DFT results

VNiSi (Pnma) (+1.2% uniaxial strain along [001]) was studied in r2SCAN, where its maximum first-shell bond length around silicon equals 2.547 angstrom and its ⟨ε⊥⟩ equals -0.415 %.
SiI₃At (Pmn2₁, No. 31) (under an applied pressure of 6 GPa) was studied in HSE06+D3, where its maximum first-shell bond length around silicon equals 2.476 angstrom and its dilatation ΔV/V equals -33.78 %.
Ti₄MoGeSi₂ (Imm2, No. 44) (ε_biax = -2.4% in the (001) plane) was studied in r2SCAN, where its maximum first-shell bond length around silicon equals 2.889 angstrom and its relative change in the (001) interplanar spacing equals 2.639 %.
Sn9Ge3Si8 (C2) (+1% uniaxial strain along [001]) was studied in r2SCAN, where its maximum first-shell bond length around silicon equals 2.619 angstrom and its ⟨ε⊥⟩ equals -0.284 %.
Within r2SCAN, La₂Rh₂SiGeN₂ (Imma, No. 74) (under an applied pressure of 7.5 GPa) is found to have a maximum first-shell bond length around silicon of 1.751 angstrom and a dilatation ΔV/V of -4.424 %.
zirconium disilicide (Cmcm, No. 63) (ε_biax = +2% in the (010) plane) was studied in r2SCAN, where its maximum first-shell bond length around silicon equals 2.978 angstrom and its relative change in the (010) interplanar spacing equals -1.487 %.
Within PBEsol, URh2Si2 (Fmmm) (+1.5% biaxial strain in the (110) plane) is found to have a maximum first-shell bond length around silicon of 2.407 angstrom and a relative change in the (110) interplanar spacing of -0.674 %.
Mg₈Pd₂Ag₄SnSi (C2/m, No. 12) (under an applied pressure of 6 GPa) was studied in r2SCAN, where its maximum first-shell bond length around silicon equals 2.840 angstrom and its dilatation ΔV/V equals -6.794 %.
SnSiGeO₆ (P1, No. 1) (ε_biax = +1.6% in the (010) plane) was studied in r2SCAN, where its maximum first-shell bond length around silicon equals 1.637 angstrom and its relative change in the (010) interplanar spacing equals -1.628 %.
thortveitite-type indium pyrosilicate (uniaxially strained by +2% along [001]) was studied in PBEsol, where its maximum first-shell bond length around silicon equals 1.649 angstrom and its ⟨ε⊥⟩ equals -0.686 %.
Within HSE06, Ag4SnSiS2Te4 (Cm) (+1.2% uniaxial strain along [010]) is found to have a maximum first-shell bond length around silicon of 2.484 angstrom and a ⟨ε⊥⟩ of -0.416 %.
β-zirconium monosilicide (uniaxially strained by -3% along [001]) was studied in r2SCAN, where its maximum first-shell bond length around silicon equals 2.945 angstrom and its ⟨ε⊥⟩ equals 0.902 %.
Ge₂Si₂C (Imm2, No. 44) was studied in r2SCAN, where its maximum first-shell bond length around silicon equals 2.338 angstrom.
Within r2SCAN, TiCoSi (Pnma) (at 2 GPa) is found to have a maximum first-shell bond length around silicon of 2.613 angstrom and a dilatation ΔV/V of -1.008 %.
Within r2SCAN, HfNb₂Pd₁₅Si₃ (Cmmm, No. 65) (uniaxially strained by +0.8% along [010]) is found to have a maximum first-shell bond length around silicon of 2.458 angstrom and a ⟨ε⊥⟩ of -0.266 %.
Within r2SCAN, SnSi₄C (Imm2, No. 44) is found to have a maximum first-shell bond length around silicon of 2.519 angstrom.
orthorhombic beryllium silicon nitride (ε_biax = +1.5% in the (001) plane) was studied in HSE06, where its maximum first-shell bond length around silicon equals 1.752 angstrom and its relative change in the (001) interplanar spacing equals -0.459 %.
Within HSE06, coesite (SiO2) (C2/c) (-1.6% uniaxial strain along [001]) is found to have a maximum first-shell bond length around silicon of 1.621 angstrom.
Within r2SCAN, SnSi₇C₂ (Cm, No. 8) (ε_biax = +1.6% in the (001) plane) is found to have a maximum first-shell bond length around silicon of 2.547 angstrom and a relative change in the (001) interplanar spacing of -0.874 %.
Si₅Ge₄Sn (Imm2, No. 44) (uniaxially strained by -1.2% along [001]) was studied in HSE06, where its maximum first-shell bond length around silicon equals 2.540 angstrom and its ⟨ε⊥⟩ equals 0.331 %.
Ge₁₀Sn₃SiC₂ (Cm, No. 8) (uniaxially strained by +1.2% along [010]) was studied in r2SCAN, where its maximum first-shell bond length around silicon equals 2.026 angstrom and its ⟨ε⊥⟩ equals -0.272 %.
Within r2SCAN, Pd₅Si₂ (C2/c, No. 15) (under an applied pressure of 2 GPa) is found to have a maximum first-shell bond length around silicon of 2.692 angstrom and a dilatation ΔV/V of -1.182 %.
Within r2SCAN, YPdGeSi (Cmcm, No. 63) is found to have a maximum first-shell bond length around silicon of 2.425 angstrom.
Ti2NbVSi4 (Pmmm) was studied in r2SCAN, where its maximum first-shell bond length around silicon equals 2.919 angstrom.
ZrCoSi (Pnma, No. 62) (ε_biax = +2.4% in the (010) plane) was studied in r2SCAN, where its maximum first-shell bond length around silicon equals 2.809 angstrom and its relative change in the (010) interplanar spacing equals -1.935 %.
Zr₂FeSi₂ (C2/m, No. 12) (uniaxially strained by -1% along [001]) was studied in r2SCAN, where its maximum first-shell bond length around silicon equals 2.888 angstrom and its ⟨ε⊥⟩ equals 0.247 %.
V5Si (Cmmm) was studied in r2SCAN, where its maximum first-shell bond length around silicon equals 3.125 angstrom.
Within r2SCAN, Mg2Si (Pnma) is found to have a maximum first-shell bond length around silicon of 3.070 angstrom.
Within r2SCAN, Sc₅SiSe₄S (C2/m, No. 12) (ε_biax = -2% in the (001) plane) is found to have a maximum first-shell bond length around silicon of 2.670 angstrom and a relative change in the (001) interplanar spacing of 1.016 %.
Ge₆Si₅C₅ (Cm, No. 8) (under an applied pressure of 2 GPa) was studied in PBEsol, where its maximum first-shell bond length around silicon equals 1.943 angstrom and its dilatation ΔV/V equals -1.839 %.
Within r2SCAN, Ga₂SiO₅ (Pnma, No. 62) (under an applied pressure of 9 GPa) is found to have a maximum first-shell bond length around silicon of 1.628 angstrom and a dilatation ΔV/V of -5.162 %.
Within r2SCAN, Sc₂Nb₂Fe₂SiGe₃ (Cm, No. 8) (ε_biax = +0.75% in the (100) plane) is found to have a maximum first-shell bond length around silicon of 2.778 angstrom and a relative change in the (100) interplanar spacing of -0.563 %.